Compound & Symmetry & Theory & Volume [Å³ per atom] \\
\hline
Li$_{3}$PS$_{4}$ & P6$_{3}$mc & r²SCAN+rVV10 & 19.4 \\
SnAuCs$_{2}$ & I-42m & DFT (PBE) & 54.9 \\
VK$_{2}$Br$_{2}$F$_{4}$ & I4/mmm & DFT (r2SCAN) & 22.3 \\
AlBS$_{3}$ & C2/m & r²SCAN+rVV10 & 16.2 \\